DFT results

Q: What does r2SCAN + T-matrix and Boltzmann transport give for copper substituting for boron in c-BN (q = -1, 1 unpaired spin, defect density 1e20 cm⁻³, without phonon-carrier scattering) (remark: this method missed its lab check on dopants that give free carriers; the defect's scattering is probably a little low; leaves out scattering by the defect's spin or reorientation; rough, as its electronic state depends on the k-points; the force constants are rough)?
A: The phonon thermal conductivity at 200 K is 403 W/m-K, the phonon thermal conductivity at 400 K is 244 W/m-K and the phonon thermal conductivity at 600 K is 216 W/m-K.

Task: estimate the HSE06 (partly with r2SCAN force constants) + T-matrix and Boltzmann transport result for erbium substituting for indium in bixbyite In₂O₃ in #206 (In(C2) site, q = +2, without phonon-carrier scattering, n_def = 1e20 cm⁻³) (remark: the same calculation in r2SCAN missed its lab check on dopants that give free carriers; the defect's scattering is probably a little low).
Answer: phonon thermal conductivity at 200 K 16.7 W/m-K, phonon thermal conductivity at 400 K 8.13 W/m-K and phonon thermal conductivity at 600 K 5.69 W/m-K

Task: estimate the HSE06 (partly with r2SCAN force constants) + T-matrix and Boltzmann transport result for lithium substituting for carbon in 4H-SiC (4H phase, Li displaced from the quasi-cubic C site into an interstitial-vacancy-like geometry, +1 charge state, 1×10²⁰ defects per cm³, without phonon-electron scattering, isotropic average) (remark: the same calculation in r2SCAN missed its lab check on dopants that give free carriers; the defect's scattering is probably a little low; from a small supercell, whose images affect the defect strongly).
Answer: phonon thermal conductivity at 200 K 237 W/m-K, phonon thermal conductivity at 400 K 116 W/m-K and phonon thermal conductivity at 600 K 82.6 W/m-K